Calculated properties

[r2SCAN meta-GGA] tetragonal Mn6Fe7 in I4/mmm: bulk modulus = 111 GPa
[r2SCAN meta-GGA] NbCoSn in F-43m: bulk modulus = 169 GPa
[r²SCAN+U] NiSn(BO3)2 in R-3: bulk modulus = 176 GPa
[r²SCAN+rVV10] cubic Cu3GeH in Pm-3m: bulk modulus = 142 GPa
[r²SCAN+rVV10] orthorhombic La2PdSe3 in Pnma: bulk modulus = 75 GPa
[r2SCAN meta-GGA] monoclinic La5Ir2 in C2/c: bulk modulus = 45 GPa
[r²SCAN+rVV10] monoclinic CuGaSeS in Cc: bulk modulus = 81 GPa
[r²SCAN+D4] rhombohedral Bi2SeS2 in R-3m: bulk modulus = 32 GPa
[r2SCAN meta-GGA] orthorhombic SrPtIn4 in Cmcm: bulk modulus = 61 GPa
[r2SCAN meta-GGA] orthorhombic VNiAs in Pnma: bulk modulus = 153 GPa
[r2SCAN meta-GGA] B1 LaSe: bulk modulus = 73 GPa [measured: bulk modulus = 74 GPa]
[r2SCAN meta-GGA] cubic Hf3Ni3Sb4 in I-43d: bulk modulus = 134 GPa
[r²SCAN+rVV10] trigonal Sc3Sb2S in P-3m1: bulk modulus = 81 GPa
[r2SCAN meta-GGA] trigonal InSiS3 in P-31m: bulk modulus = 26 GPa
[r2SCAN meta-GGA] orthorhombic Sc3PS2 in Immm: bulk modulus = 103 GPa
[r2SCAN meta-GGA] CaCu5-type YFe5: bulk modulus = 119 GPa